Calculated properties

BiCo2SbO8 (space group No. 71); MACE-MPA-0 (machine-learned potential); lowest zone-center optical phonon frequency (negative if imaginary): 52.47 cm⁻¹
ordered TiSi0.5Ge0.5 (space group No. 12); PET-OMat-S (machine-learned potential); lowest zone-center optical phonon frequency (negative if imaginary): 97.40 cm⁻¹
YSc2As3 (space group I4/mmm); DFT-PBEsol; lowest zone-center optical phonon frequency (negative if imaginary): 83.53 cm⁻¹
Cu4MoTi3 (space group No. 166); EAM (force field); lowest zone-center optical phonon frequency (negative if imaginary): 106.7 cm⁻¹
In4CuPd3La2 (space group No. 115); PET-OMAD-S (machine-learned potential); lowest zone-center optical phonon frequency (negative if imaginary): -53.82 cm⁻¹
Ga5Ru2Ba (space group No. 71); SevenNet-l3i5 (machine-learned potential) (remark: doubtful: it relaxed to a cell whose proportions differ from the given one's by over 8%); lowest zone-center optical phonon frequency (negative if imaginary): -55.11 cm⁻¹
Al4Ni3Ru (space group No. 123); DFT-HSE06; lowest zone-center optical phonon frequency (negative if imaginary): 159.0 cm⁻¹
Ba2ZnSbBi (space group No. 36); PET-OMat-S (machine-learned potential); lowest zone-center optical phonon frequency (negative if imaginary): 38.74 cm⁻¹
GaPdZrLi (space group No. 215); MACE-MPA-0 (machine-learned potential); lowest zone-center optical phonon frequency (negative if imaginary): 25.82 cm⁻¹
ZnMg2PbSe4 (space group No. 6); SevenNet-l3i5 (machine-learned potential); lowest zone-center optical phonon frequency (negative if imaginary): 20.30 cm⁻¹
CaIn2Bi2 (space group P63/mmc); DFT-PBEsol; lowest zone-center optical phonon frequency (negative if imaginary): 20.36 cm⁻¹
Hf3Nb4N7 (space group C2/m); MACE-MPA-0 (machine-learned potential); lowest zone-center optical phonon frequency (negative if imaginary): 72.81 cm⁻¹
B2PAs (space group No. 156), +2.4% biaxial strain in the (0001) plane, other dimensions held; DFT-PBEsol; lowest zone-center optical phonon frequency (negative if imaginary): 168.3 cm⁻¹; average high-frequency dielectric constant: 9.569; directionally averaged long-wavelength refractive index: 3.094
RbSbTe2 (space group No. 160); PET-OMat-S (machine-learned potential); lowest zone-center optical phonon frequency (negative if imaginary): 50.79 cm⁻¹
CoIrMnGe (space group No. 216); DFT-PBEsol; lowest zone-center optical phonon frequency (negative if imaginary): 182.1 cm⁻¹
TaCo2Al5 (space group I4/mmm); DFT-PBEsol; lowest zone-center optical phonon frequency (negative if imaginary): 134.3 cm⁻¹
Ti4PbO9 (space group No. 5); MACE-MPA-0 (machine-learned potential); lowest zone-center optical phonon frequency (negative if imaginary): 15.93 cm⁻¹
Hf2FeIr2CoGa2 (space group P-4m2); DFT-PBEsol; lowest zone-center optical phonon frequency (negative if imaginary): 93.90 cm⁻¹
C3H9ISn (space group No. 11), at 1.5 GPa; r2SCAN+D3(BJ); lowest zone-center optical phonon frequency (negative if imaginary): -121.8 cm⁻¹
Ta2S5 (space group No. 65); SevenNet-l3i5 (machine-learned potential); lowest zone-center optical phonon frequency (negative if imaginary): -114.3 cm⁻¹
SnGa3Ni2Sc6 (space group No. 107); MACE-MPA-0 (machine-learned potential); lowest zone-center optical phonon frequency (negative if imaginary): 15.21 cm⁻¹
MgUSr2O6 (space group No. 225); PBEsol+U; lowest zone-center optical phonon frequency (negative if imaginary): -179.7 cm⁻¹
Cu3Nb4 (space group No. 191); DFT-PBEsol; lowest zone-center optical phonon frequency (negative if imaginary): 107.7 cm⁻¹
C16H30Si2 (space group No. 2), at 1 GPa; r2SCAN+D3(BJ); lowest zone-center optical phonon frequency (negative if imaginary): 59.13 cm⁻¹